DFT results

| formula | symmetry | case | functional | remark | result |
|---|---|---|---|---|---|
| NiSi | Pnma | antisite mixing between the sublattices, long-range atomic order 0.50, ordered limit 1, random limit 0 | r2SCAN on PBEsol geometries | the lattice partly rebuilt itself on relaxing; a cell changed shape, which a film might not allow | approximate relative contribution of nickel to the PDOS at EF 83 %; approximate relative contribution of silicon to the PDOS at EF 17 % |
| gaseous FeBr(CO)3⁺ | - | quintet, cation of: bromotricarbonyliron | r2SCAN-D4//ωB97X-D3(BJ) | - | electronic energy difference (triplet minus quintet) 0.02 eV |
| isolated slab with 6 metal-atom layers built from bulk P21/c HfO2 in the (001) orientation | - | H2O adsorbed on both faces, 3 per 26 Å² on each | r2SCAN on r2SCAN+rVV10 geometries | the same calculation in r2SCAN+rVV10 missed its lab check | surface energy γ (mean of both faces, relative to the crystal and free H2O at 0 K) -0.5 J/m^2; adsorption energy per H2O relative to the bare film (negative if favorable) -1.234 eV |
| interstitial Ir in a-SiN:H with 20 at.% H | - | electron chemical potential at midgap | HSE06 on r2SCAN geometries | not checked against measurements; the glass is a bond-switching model; no lower charge was tried | stable charge state q -1 e |
| 4H-SiC | - | (N_i–O_i) defect complex, charge-state-specific ground-state geometry | r²SCAN | not checked against measurements | E(+2/+1) - E_VBM 0.16 eV; pressure coefficient of the (+2/+1) transition level relative to the valence band maximum 2 meV/GPa; shift per unit pressure of the (+2/+1) trap depth measured from the conduction band edge, EC − ET 0 meV/GPa |
| reaction of [Ru(NO3)(H2O)5]²⁺ with NO3⁻ in water to give [Ru(NO3)2(H2O)4]⁺ and H2O | - | ligand, in any protonation state: nitrate | r2SCAN-D4/SMD//B3LYP-D4 with 12 explicit outer waters | the same calculation in ωB97M-V/SMD missed its lab check; the method's mean absolute error on like measurements is 1.9 log units | log stability constant (log₁₀ K) at 25 °C -0.5 |
| pristine (100) surface of TiN | - | reaction [C5H4N]* + Mo(NtBu)2(NMe2)2 → NMe2* + [C5H4N]Mo(NtBu)2(NMe2)* (Mo(NtBu)2(NMe2)2 = bis(tert-butylimido)bis(dimethylamido)molybdenum) at a full inhibitor layer of pyridine (bound by pyridine → C5H4N* + ½ H2; 4.5 per nm²), supercell area of 1.78 nm² | optB88-vdW//r2SCAN+rVV10 | not checked against measurements; from a constrained structure, not a true saddle | transition-state level, with the zero of energy at the separated reactants 4.41 eV; energy barrier with respect to the adsorbed state 5.37 eV |
| ZnMe2 adsorbed on Si0.5Ge0.5(100)-(2×1), with one H on each dimer atom | - | coverage 0.82 per nm², intact | r2SCAN+rVV10 | one random arrangement of the alloy; at best metastable, as a reacted form is lower in r2SCAN+rVV10 | surface preparation energy (distortion to the adsorption geometry) 0.01 eV; adsorbate distortion energy 0.00 eV; adsorbate-surface interaction energy E_int at the adsorbed geometry -0.44 eV; ΔEc,nl on adsorption (nonlocal dispersion term) -0.27 eV |
| amorphous Al2O3 on amorphous InGaZn4O7 | - | Zn atom (bonded to 3 O at 1.95 to 2.07 Å; 2.0 Å from the defect's centre; 1.1 Å into the amorphous InGaZn4O7 from the interface) at N on O's site with added H (charge 0; 1.7 Å into the amorphous InGaZn4O7 from the interface) in a stack | HSE06 ΔSCF | atoms' shifts narrowly missed their lab check; one small model of the interface; a lower structure may be missing | Zn 2p core-electron binding energy shift (ΔCEBE), zeroed at the interior average of the amorphous InGaZn4O7 film without the defect 0.24 eV |
| zinc-blende GaAs | F-43m | N on As's site next to a vacancy of Ga, charge -1, spin 1, about Cs symmetry, nucleus: Ga with 4 As at 2.46 to 2.49 Å, 4.5 Å from the atom with the most spin, mean of 2 alike | DD-PBE0 on HSE06 geometries | - | net spin within the atom's Voronoi cell 0.034 electrons |
| polar o-HfO2 with 18.8% of the cations replaced by In and 4.69% of the O sites left vacant as compensation | - | σ = 0, one Hf26In6O61 SQS supercell, coherent polarization reversal with polar/spacer layer exchange | r2SCAN+rVV10 | - | average relative displacement of anions and cations on polarization reversal 0.478 Å; mean effective charge of an anion over its switching displacement -1.95 e |
| a parallel bilayer of BN sliding from Ab Bc to Ab Ca stacking | - | at +2% biaxial strain, sites lettered from the bottom, anions in capitals | DFT-LDA | not checked against measurements | shear domain wall energy (Frenkel-Kontorova model) 0.763 eV/nm; tensile domain wall energy (Frenkel-Kontorova model) 1.192 eV/nm; tensile DW width (FK model) 9.79 nm |